DFT (r2SCAN) predicts that F8Ga2Sn in P-3m1, no. 164 has a ratio of bulk to shear moduli (K/G) of 4.20, a longitudinal elastic wave velocity (vl) of 4.61 km s⁻¹, a shear sound velocity of 1.96 km s⁻¹, a mean sound velocity vm of 2.22 km s⁻¹, a characteristic Debye temperature Θ of 272 K and a minimum lattice contribution to the thermal conductivity of 0.81 W/m·K. DFT (r2SCAN) gives InLa2N3 in C2/c, no. 15 a ratio of bulk to shear moduli (K/G) of 2.00, a longitudinal elastic wave velocity (vl) of 4.79 km s⁻¹, a shear sound velocity of 2.62 km s⁻¹, a mean sound velocity vm of 2.93 km s⁻¹, a characteristic Debye temperature Θ of 336 K and a minimum lattice contribution to the thermal conductivity of 0.83 W/m·K. DFT (r2SCAN) gives Ba7O21Ta4Ti2 in R-3m, no. 166 a ratio of bulk to shear moduli (K/G) of 2.05, a longitudinal elastic wave velocity (vl) of 5.37 km s⁻¹, a shear sound velocity of 2.92 km s⁻¹, a mean sound velocity vm of 3.26 km s⁻¹, a characteristic Debye temperature Θ of 402 K and a minimum lattice contribution to the thermal conductivity of 1.1 W/m·K. r2SCAN+rVV10 predicts that Na4HgP2 in R-3m has a ratio of bulk to shear moduli (K/G) of 1.98, a longitudinal elastic wave velocity (vl) of 3.73 km s⁻¹, a shear sound velocity of 2.05 km s⁻¹, a mean sound velocity vm of 2.28 km s⁻¹, a characteristic Debye temperature Θ of 230 K and a minimum lattice contribution to the thermal conductivity of 0.50 W/m·K. DFT (r2SCAN) gives InO6Sr2Ta in Fm-3m, no. 225 a ratio of bulk to shear moduli (K/G) of 1.92, a longitudinal elastic wave velocity (vl) of 6.39 km s⁻¹, a shear sound velocity of 3.54 km s⁻¹, a mean sound velocity vm of 3.95 km s⁻¹, a characteristic Debye temperature Θ of 492 K and a minimum lattice contribution to the thermal conductivity of 1.3 W/m·K. DFT (r2SCAN) predicts that Co3Ga in Pmmn, no. 59 (remark: metallic, and in good metals electrons carry most of the heat) has a ratio of bulk to shear moduli (K/G) of 3.21, a longitudinal elastic wave velocity (vl) of 5.48 km s⁻¹, a shear sound velocity of 2.57 km s⁻¹, a mean sound velocity vm of 2.90 km s⁻¹, a characteristic Debye temperature Θ of 384 K and a minimum lattice contribution to the thermal conductivity of 1.2 W/m·K. DFT (r2SCAN) gives PdTi2Zn3 in Fmmm, no. 69 (remark: metallic, and in good metals electrons carry most of the heat) a ratio of bulk to shear moduli (K/G) of 2.69, a longitudinal elastic wave velocity (vl) of 4.95 km s⁻¹, a shear sound velocity of 2.47 km s⁻¹, a mean sound velocity vm of 2.77 km s⁻¹, a characteristic Debye temperature Θ of 336 K and a minimum lattice contribution to the thermal conductivity of 0.91 W/m·K. DFT (r2SCAN) predicts that IPr3S8Si2 in C2/c, no. 15 has a ratio of bulk to shear moduli (K/G) of 2.17, a longitudinal elastic wave velocity (vl) of 4.50 km s⁻¹, a shear sound velocity of 2.40 km s⁻¹, a mean sound velocity vm of 2.68 km s⁻¹, a characteristic Debye temperature Θ of 275 K and a minimum lattice contribution to the thermal conductivity of 0.61 W/m·K. DFT (r2SCAN) gives B4C3Cu4Y3 in I4/mmm, no. 139 (remark: metallic, and in good metals electrons carry most of the heat) a ratio of bulk to shear moduli (K/G) of 1.89, a longitudinal elastic wave velocity (vl) of 6.61 km s⁻¹, a shear sound velocity of 3.68 km s⁻¹, a mean sound velocity vm of 4.10 km s⁻¹, a characteristic Debye temperature Θ of 532 K and a minimum lattice contribution to the thermal conductivity of 1.5 W/m·K. DFT (r2SCAN) predicts that Ca5In2N4 in Cmce (remark: metallic, and in good metals electrons carry most of the heat) has a ratio of bulk to shear moduli (K/G) of 1.49, a longitudinal elastic wave velocity (vl) of 5.92 km s⁻¹, a shear sound velocity of 3.52 km s⁻¹, a mean sound velocity vm of 3.90 km s⁻¹, a characteristic Debye temperature Θ of 436 K and a minimum lattice contribution to the thermal conductivity of 1.0 W/m·K. DFT (r2SCAN) gives Ba4Pd3 in R-3m, no. 166 (remark: metallic, and in good metals electrons carry most of the heat) a ratio of bulk to shear moduli (K/G) of 2.64, a longitudinal elastic wave velocity (vl) of 2.67 km s⁻¹, a shear sound velocity of 1.34 km s⁻¹, a mean sound velocity vm of 1.50 km s⁻¹, a characteristic Debye temperature Θ of 139 K and a minimum lattice contribution to the thermal conductivity of 0.29 W/m·K. DFT (r2SCAN) predicts that Au4TiZn5 in P4/mmm, no. 123 (remark: metallic, and in good metals electrons carry most of the heat) has a ratio of bulk to shear moduli (K/G) of 4.01, a longitudinal elastic wave velocity (vl) of 3.76 km s⁻¹, a shear sound velocity of 1.63 km s⁻¹, a mean sound velocity vm of 1.84 km s⁻¹, a characteristic Debye temperature Θ of 219 K and a minimum lattice contribution to the thermal conductivity of 0.62 W/m·K.